Simulation summary

[r²SCAN+rVV10] hydroxylated (101) face of α-cristobalite SiO2 with 4.9 OH nm⁻² present as single silanols, band of the bend of OH bonded to Si (the higher in wavenumber of 2 such; one mode per cell) at the reacting site after the step Ru(chd)(CO)3 → Ru(chd)(CO)2* + CO (chd = 1,3-cyclohexadiene), 1.6 nm² per periodic cell (remark: such values missed their lab check in r2SCAN+rVV10; the product may have lower forms): harmonic wavenumber = 984 cm-1